Calculated properties

Within GGA-PBEsol, the [1$\bar{1}$2] step on the (110) surface of Ir (Fm$\bar{3}$m, cubic) (unreconstructed, one layer high) (remark: not checked against measurements; not converged with the slab's thickness or the k-mesh; not resolved from the numerical error) is found to have a step-step repulsion coefficient A (in an energy per length of A/w² for terraces of width w) of 489 meV Å.
Within PBEsol at r²SCAN's lattice, a native nitrogen interstitial in BN (F$\bar{4}$3m, cubic) (charge 0, D2 but nearly D2d symmetry, local vibrational mode: the highest of 2, mainly a stretch of N-N) is found to have a harmonic wavenumber of 1686 cm-1.